Simulation summary

Q: What does LAK on r2SCAN geometries give for ZnO:La (P6_3mc, N_La = 5.9×10²⁰ cm⁻³, substitutional on 1.39% of the Zn sublattice) (periodic array of neutral dopants, at the undoped r2SCAN lattice, no spin-orbit coupling) (remark: not checked against measurements)?
A: The theoretical band gap of the pristine host is 1.463 eV.

Q: What does TASK on r2SCAN geometries give for Be-substituted Si (Fd-3m, dopant site fraction 3.12%, dopant density 1.5×10²¹ cm⁻³) (periodic array of neutral dopants, at the undoped r2SCAN lattice, no spin-orbit coupling) (remark: not checked against measurements)?
A: The theoretical band gap of the pristine host is 1.024 eV.

Q: What does LAK on r2SCAN geometries give for GaN (P63mc) at a doping level of 2.7×10²¹ cm⁻³ (6.25% substitution of Ga by B) (periodic array of neutral dopants, at the undoped r2SCAN lattice, no spin-orbit coupling) (remark: not checked against measurements)?
A: The theoretical band gap of the pristine host is 2.704 eV and the theoretical gap between occupied and unoccupied bands of the doped supercell at the sampled k-points is 2.527 eV.

Task: estimate the HSE06 on r2SCAN geometries result for Ge-substituted InAlP2 (P-4m2, 12.5% of the In sublattice, dopant concentration 1.4×10²¹ cm⁻³) (ordered alloy, periodic array of neutral dopants, at the undoped r2SCAN lattice, no spin-orbit coupling) (remark: not checked against measurements).
Answer: theoretical band gap of the pristine host 2.265 eV and theoretical ΔE_g on doping (host-like band edges) -0.037 eV

Task: estimate the TASK on r2SCAN+rVV10 geometries result for HfS2 in space group P-3m1 doped to 1.7×10²¹ cm⁻³ with As on the S sublattice (5.56% of sites) (bulk layered crystal, periodic array of neutral dopants, at the undoped r2SCAN+rVV10 lattice, no spin-orbit coupling) (remark: not checked against measurements).
Answer: theoretical band gap of the pristine host 1.941 eV

Task: estimate the HSE06 on r2SCAN geometries result for Ce-doped InGaZnO4 (R3m, 11.1% of In sites substituted, 1.4×10²¹ cm⁻³) (crystal with Ga and Zn in separate layers, periodic array of neutral dopants, at the undoped r2SCAN lattice, no spin-orbit coupling) (remark: not checked against measurements).
Answer: theoretical band gap of the pristine host 2.995 eV

Task: estimate the r2SCAN result for Si (Fd-3m) with Se on 3.12% of the Si sites (1.5×10²¹ cm⁻³) (periodic array of neutral dopants, at the undoped r2SCAN lattice, no spin-orbit coupling) (remark: not checked against measurements).
Answer: theoretical band gap of the pristine host 0.779 eV

Task: estimate the r2SCAN result for InSb:Si (F-43m, N_Si = 2.3×10²⁰ cm⁻³, 1.56% of In sites) (periodic array of neutral dopants, at the undoped r2SCAN+rVV10 lattice, no spin-orbit coupling) (remark: not checked against measurements).
Answer: theoretical band gap of the pristine host 0.106 eV